Calculated properties

## Ru-Pt compound RuPt [No. 166]
r2SCAN results
lattice parameter a: 2.733 Å
lattice constant c: 13.37 Å